DFT results

crystal	space group	case	method	remark	result
cubic ruthenium monosilicide	Pm-3m, no. 221	copper on the silicon site	RPBE + defect scattering theory	not checked against measurements; may not be converged with the cell's size	residual resistivity in the dilute limit 8.59 μΩ cm per at.%
amorphous InGaZnO4 quenched at 270 K/ps	-	Ga atom (bonded to 4 O; 3.61 Å from the defect) at an O vacancy holding two H (charge +2; as one H on metal and a hydroxyl; the missing O was bonded to 2 In and 2 Zn; nearest metals Zn at 1.7 Å, Zn at 1.9 Å, In at 2.9 Å, In at 3.4 Å and Ga at 3.5 Å)	LAK on r2SCAN geometries	such values missed their lab check; a learned potential made the glass; includes a lasting rearrangement of the glass	quadrupole coupling C_Q of ⁷¹Ga -10.9 MHz
amorphous In-Zn oxide (In:Zn = 1:1)	-	O atom (bonded to 2 In and 1 Zn; 3.77 Å from the defect) at an O vacancy (charge 0; the missing O was bonded to 4 In; nearest metals In at 1.9 Å, In at 2.1 Å, In at 2.2 Å, In at 2.4 Å and Zn at 3.5 Å)	DFT (r2SCAN)	such values missed their lab check; a learned potential made the glass; it may ionize in a larger cell	quadrupole coupling C_Q of ¹⁷O -3.35 MHz; field-gradient asymmetry η 0.87
bare (110) face of molybdenum	-	reaction MoCl5 → MoCl4* + Cl* at a full inhibitor layer of 1-hexyne (bound by BuCCH → C6H9* + ½ H2; 5.9 per nm²), 1.54 nm² surface unit cell, gas-phase pressure of 10 Pa	transition-state theory on rev-vdW-DF2//r2SCAN+rVV10	not checked against measurements; a structure isn't fully relaxed; from a constrained structure, not a true saddle; the top may be a constrained point on the way into the layer; with estimated vibrations	log10 of the reaction probability per collision (400 °C) -27.2
Ru(C2H4)(a) → Ru(a) + C2H4(a) on the (0001) face of ruthenium	-	-	harmonic transition-state theory on optB88-vdW//rev-vdW-DF2	the same calculation in rev-vdW-DF2 missed its lab check on barriers	log10 of the forward rate constant in s⁻¹ (200 °C) 7.7; log10 of the forward rate constant in s⁻¹ (300 °C) 8.6; log10 of the forward rate constant in s⁻¹ (400 °C) 9.3; log10 of the backward rate constant in s⁻¹ (300 °C, per site at unit coverages) 8.4
gaseous CoCl⁺	-	cation of: cobalt monochloride	ωB97M-V//ωB97X-D3(BJ)	-	ground-state spin multiplicity 4
bare (-111) surface of monoclinic HfO2	-	F atom (in ClF; bonded to Cl) of reacted ClF3 (split into ClF (on O) and 2 × F (on Hf)), adsorbed at a surface density of 0.76 × 10¹⁴ per cm²	r2SCAN+rVV10	other products may be lower	bond length F-Cl 1.67 Å; height above the adsorbate-free surface's top heavy atom 3.1 Å
rock salt AlN with Ge on 18.8% of the cation sites and compensating vacancies on 6.25% of the cation sites	-	stress-free, one quasi-random Al36Ge9N48 cell	DFT-LDA	the same calculation in r2SCAN+rVV10 missed its lab check	energy relative to the wurtzite phase 258.6 meV per formula unit
non-crystalline SiO2 carrying 4.1 OH per nm² of surface	-	N atom (in a molecule with no bond to the surface; bonded to 3 C; accepting an H bond from O) of intact adsorbed NEt3, adsorbed at a surface density of 0.69 × 10¹⁴ per cm²	HSE06 ΔSCF on r2SCAN+rVV10 geometries	not checked against measurements; one small patch, and a learned potential made the glass; the surface is metastable, as it has a lower form; at best metastable, as a reacted form is lower	core-level N 1s binding-energy shift (relative to N bonded to 3 C in gaseous NEt3) 0.66 eV
gas-phase silylation reaction Co(CH2CHCH2)(CO)3 + SiH4 → Co(SiH3)(CO)3 + CH3CHCH2	-	-	ωB97X-D3(BJ)	-	Co-C distance (reacting bond in the first reactant) 1.99 Å; Co-C Mayer bond order (reacting bond in the first reactant) 1.93; Hirshfeld charge on the Co in the first reactant -0.02 e; H-Si distance (reacting bond in the second reactant) 1.48 Å; H-Si Mayer bond order (reacting bond in the second reactant) 0.96
orthorhombic Ni5Al3	Cmmm, no. 65	interstitial nickel, a < b setting	RPBE + transition-state theory with r2SCAN vibrations	the same calculation in r2SCAN missed its lab check on diffusion in compounds	log10 of the defect's own diffusion coefficient in cm²/s at 300 °C (along c) -5.7
gas-phase dissociation Zr(NMe2)⁻ → Zr⁻ + NMe2	-	-	ωB97M-V//ωB97X-D3(BJ)	not checked against measurements; an atom's spin-orbit lowering may be too small	dissociation energy at 0 K 3.55 eV
gas-phase dissociation GaCl2(OSiMe3)⁺ → GaCl(OSiMe3)⁺ (rearranged) + Cl	-	-	ωB97M-V//ωB97X-D3(BJ)	not checked against measurements	dissociation energy at 0 K 0.90 eV
clean α-Al2O3(0001) surface	-	ordered monolayer of the sulfonic acid C8H18O3S (R-SO3H → RSO3* + H*, R = octyl, H* on a surface anion), coverage 5.11 molecules nm⁻², 1 per surface cell	r2SCAN+rVV10 on rev-vdW-DF2 geometries	this kind of calculation missed its lab check; such changes were mostly too negative	change in work function on coating (the step in the vacuum level, with no band bending) -2.05 eV
diamond cubic elemental silicon	-	pair made of the cobalt interstitial and a substitutional germanium impurity, charge +1, spin 1, about C2v symmetry, nucleus: Co with 9 Si at 2.42 to 2.75 Å and 1 Ge at 2.77 Å, part of the defect and with the most spin	r2SCAN on HSE06 geometries	transition-metal guests' couplings missed their lab check; the orbital term is left out, and may be large; in a test radical the isotropic part was over 25% off the all-electron value	isotropic ⁵⁹Co hyperfine coupling a -92.8 MHz; axial ⁵⁹Co hyperfine coupling b (A∥ = a + 2b) 0.79 MHz
transition state of the gas-phase protolysis Mo(N(CH3)2)4 + CH3OH → Mo(N(CH3)2)3(CH3O) + HN(CH3)2	-	singlet pathway	ωB97X-D3(BJ)	-	magnitude of the imaginary frequency 880 cm-1; total Hirshfeld charge on the first reactant's atoms 0.15 e